Simulation summary

formula  system  theory  remark  result
amorphous phase of In-Ga-Zn-O with 1:2:1 cation stoichiometry  O atom (bonded to 2 Ga and 1 Zn at 1.82 to 1.91 Å), defect-free, quenched sample 8  r2SCAN meta-GGA  such values missed their lab check; a learned potential made the glass  nuclear quadrupole coupling constant C_Q of ¹⁷O 5.98 MHz; electric-field-gradient (EFG) asymmetry η 0.58
amorphous In-Ga-Zn oxide (In:Ga:Zn = 1:3:2)  O atom (bonded to 2 In and 1 Zn; 3.16 Å from the defect) at interstitial H (charge -1; as H on metal; nearest metals Ga at 1.8 Å, In at 2.1 Å, Ga at 2.5 Å, Zn at 2.6 Å and Ga at 2.6 Å)  HSE06 on r2SCAN geometries  such values missed their lab check; a learned potential made the glass; usually not the lowest form at this charge  nuclear quadrupole coupling constant C_Q of ¹⁷O 5.87 MHz
amorphous phase of In-Ga-Zn-O with 3:1:2 cation stoichiometry  O atom (of a hydroxyl; neighbours Ga at 1.83 Å (which has 4 O), In at 2.19 Å (6 O); H at 0.973 Å; 0.97 Å from the defect) at interstitial H (charge -1; as a hydroxyl; nearest metals Ga at 2.3 Å, In at 2.6 Å, In at 2.8 Å, In at 2.8 Å and Ga at 3.0 Å)  LAK on r2SCAN geometries  such values missed their lab check; a learned potential made the glass; it may ionize in a larger cell; metals trap two of the electrons, and in HSE06 such forms are almost never as stable as charge +1; the sign means little, as η is near 1  nuclear quadrupole coupling constant C_Q of ¹⁷O -6.24 MHz; electric-field-gradient (EFG) asymmetry η 0.81
amorphous Ga-Zn oxide (Ga:Zn = 1:2)  O atom (bonded to 3 Zn; 3.53 Å from the defect) at an O vacancy (charge +2; the missing O was bonded to 1 Ga and 3 Zn; nearest metals Zn at 2.3 Å, Zn at 2.8 Å, Zn at 3.3 Å, Zn at 3.3 Å and Zn at 3.6 Å)  HSE06 on r2SCAN geometries  such values missed their lab check; a learned potential made the glass; includes a lasting rearrangement of the glass  nuclear quadrupole coupling constant C_Q of ¹⁷O 5.90 MHz
a-In-Zn-O (cation ratio In:Zn = 1:1)  O atom (bonded to 2 In and 2 Zn; 3.74 Å from the defect) at interstitial H (charge +1; as a hydroxyl; nearest metals Zn at 2.5 Å, Zn at 2.5 Å, Zn at 2.5 Å, In at 2.7 Å and In at 2.8 Å)  LAK on r2SCAN geometries  such values missed their lab check; a learned potential made the glass; includes a lasting rearrangement of the glass; the sign means little, as η is near 1  nuclear quadrupole coupling constant C_Q of ¹⁷O -2.74 MHz
amorphous Ga-Zn oxide (Ga:Zn = 5:1)  O atom (bonded to 3 Ga at 1.87 to 2.19 Å), defect-free, quenched sample 8  HSE06 on r2SCAN geometries  such values missed their lab check; a learned potential made the glass  nuclear quadrupole coupling constant C_Q of ¹⁷O 4.39 MHz
amorphous phase of In-Ga-Zn-O with 10:1:1 cation stoichiometry  O atom (bonded to 3 In at 2.10 to 2.18 Å), defect-free, quenched sample 6  r2SCAN meta-GGA  such values missed their lab check; a learned potential made the glass  nuclear quadrupole coupling constant C_Q of ¹⁷O 2.42 MHz; electric-field-gradient (EFG) asymmetry η 0.18
amorphous phase of In-Ga-Zn-O with 5:1:3 cation stoichiometry  O atom (neighbours Zn at 1.95 Å (which has 3 O), In at 2.10 Å (5 O), In at 2.28 Å (6 O), In at 2.32 Å (5 O); 2.02 Å from the defect) at an O vacancy holding one H (charge +1; as H on metal; the missing O was bonded to 2 In and 2 Zn; nearest metals Zn at 1.9 Å, Zn at 2.0 Å, In at 2.2 Å, In at 2.4 Å and Ga at 3.3 Å)  r2SCAN meta-GGA  such values missed their lab check; a learned potential made the glass  nuclear quadrupole coupling constant C_Q of ¹⁷O -2.73 MHz; electric-field-gradient (EFG) asymmetry η 0.08
amorphous In-Ga oxide (In:Ga = 1:1)  O atom (bonded to 1 In and 2 Ga at 1.90 to 2.13 Å), defect-free, quenched sample 8  HSE06 on r2SCAN geometries  such values missed their lab check; a learned potential made the glass  nuclear quadrupole coupling constant C_Q of ¹⁷O 4.49 MHz
a-In-Ga-O (cation ratio In:Ga = 2:1)  O atom (bonded to 2 In and 2 Ga; 2.44 Å from the defect) at an O vacancy with one H 2.8 Å away (charge -1; as H on metal; the missing O was bonded to 2 In and 2 Ga; the metals nearest to the vacant site are In at 1.8 Å, Ga at 1.9 Å, In at 2.2 Å, Ga at 2.5 Å and Ga at 3.6 Å)  HSE06 on r2SCAN geometries  such values missed their lab check; a learned potential made the glass; metals trap two of the electrons, and in HSE06 such forms are almost never as stable as charge +1; includes a lasting rearrangement of the glass  nuclear quadrupole coupling constant C_Q of ¹⁷O -2.97 MHz
amorphous phase of In-Ga-Zn-O with 1:1:2 cation stoichiometry  O atom (bonded to 1 Ga and 2 Zn; 3.96 Å from the defect) at an O vacancy holding one H (charge -1; as H on metal; the missing O was bonded to 1 In, 1 Ga and 2 Zn; nearest metals In at 1.7 Å, Zn at 2.1 Å, Zn at 2.2 Å, Ga at 2.6 Å and Ga at 3.5 Å)  LAK on r2SCAN geometries  such values missed their lab check; a learned potential made the glass; metals trap two of the electrons, and in HSE06 such forms are almost never as stable as charge +1  nuclear quadrupole coupling constant C_Q of ¹⁷O 4.77 MHz
amorphous In-Ga oxide (In:Ga = 1:2)  O atom (bonded to 1 In and 2 Ga; 3.43 Å from the defect) at interstitial H (charge +1; as a hydroxyl; nearest metals Ga at 2.4 Å, Ga at 2.5 Å, In at 3.0 Å, Ga at 3.2 Å and Ga at 3.3 Å)  HSE06 on r2SCAN geometries  such values missed their lab check; a learned potential made the glass; includes a lasting rearrangement of the glass  nuclear quadrupole coupling constant C_Q of ¹⁷O 4.07 MHz